First-principles data

r²SCAN predicts that Al3Pt (Cmcm) has a density of 7.681 g/cm³, a mean distance to the nearest neighbour of 2.667 Å, a lattice constant a of 7.659 Å, a lattice constant b of 8.040 Å, a lattice constant c of 3.877 Å and a mean distance from the Pt site to its 12 nearest neighbours of 2.786 Å. HSE gives KMg2GaO4 (I-42m) a density of 3.494 g/cm³, a mean distance to the nearest neighbour of 1.979 Å, a lattice constant a of 5.161 Å, a lattice constant c of 7.903 Å and a mean distance from the K site to its 4 nearest neighbours of 2.491 Å. r²SCAN predicts that AlZr5 (Cmmm) has a density of 6.121 g/cm³, a mean distance to the nearest neighbour of 3.098 Å, a lattice constant a of 4.426 Å, a lattice constant b of 13.44 Å, a lattice constant c of 4.407 Å and a mean distance from the Zr site to its first shell of neighbours of 3.300 Å. r²SCAN gives HgMgSe2 (Pmc21) a density of 5.704 g/cm³, a mean distance to the nearest neighbour of 2.601 Å, a lattice constant a of 4.309 Å, a lattice constant b of 7.380 Å, a lattice constant c of 7.010 Å and a mean distance from the Mg site to its 4 nearest neighbours of 2.576 Å. r²SCAN gives AgMgRbTe2 (I-4m2) a density of 4.867 g/cm³, a mean distance to the nearest neighbour of 3.062 Å, a lattice constant a of 4.547 Å, a lattice constant c of 15.60 Å and a mean distance from the Rb site to its 8 nearest neighbours of 3.879 Å. r²SCAN gives Al3BN2P2 (Cm) a density of 2.877 g/cm³, a mean distance to the nearest neighbour of 1.864 Å, a lattice constant a of 12.25 Å, a lattice constant b of 3.324 Å, a lattice constant c of 5.789 Å and a β of the conventional cell of 117.1 °. r²SCAN gives As4Ga3In3Sb2 (Cm) a density of 5.516 g/cm³, a mean distance to the nearest neighbour of 2.549 Å, a lattice constant a of 15.94 Å, a lattice constant b of 4.256 Å, a lattice constant c of 10.12 Å and a β of the conventional cell of 105.7 °. r²SCAN gives AuHfPt2 (P4/mmm) a density of 18.88 g/cm³, a mean distance to the nearest neighbour of 2.866 Å, a lattice constant a of 4.100 Å, a lattice constant c of 4.004 Å and a mean distance from the Au site to its 12 nearest neighbours of 2.877 Å.